A neutral Hf vacancy (6-fold site) in Hf3Si2 (space group P4/mbm) (30-atom cell) was studied in optB88-vdW, where its density of states N(E) averaged over approximately EF ± 0.4 eV equals 0.644 states/eV per atom. Within PBEsol, the neutral Al vacancy (site 2 of 3) in tetragonal Al6GaYN8 (space group P-42m) (32 atoms per supercell) is found to have a net magnetic moment of the simulation cell (spin only) of 3 μ_B and a maximum local spin moment of 0.427 μ_B. Within HSE06, a Rb dopant on a Ba site in cubic Y2BaO4 (space group Fd-3m) (substitution level 1/8) (remark: doubtful: the run may have ended in a false, metastable or unconverged electronic or spin state) is found to have a calculated largest spacing between adjacent energy levels near the Fermi level of 4.838 eV and a calculated occupied-unoccupied gap of 0.000 eV. Within optB88-vdW, the (100) surface plane of tetragonal AgPd2Ti2 (space group P4/mbm) (11.1 Å thick layer) (remark: doubtful: it includes the strain energy of another functional's geometry) is found to have a γ_surf of 1.98 J/m2. Within LDA, the (100) surface plane of orthorhombic Sc2Si3 (space group Fdd2) (9.0 Å thick layer) is found to have an electron work function of 3.81 eV. Within LDA, the (110) surface of BaZnIn4 (space group Cmcm) (13.5 Å film) (remark: doubtful: it includes the strain energy of another functional's geometry) is found to have a γ_surf of 0.79 J/m2. tetragonal Nb2ScYO8 (space group I-4) was studied in LAK, where its calculated energy gap equals 4.08 eV. Neutral Sb on the Lu site in double perovskite LuBa2SbO6 (40-atom simulation cell, with respect to the elemental phases) was studied in HSE06 (remark: doubtful: it includes the strain energy of another functional's geometry), where its defect formation energy equals 7.49 eV.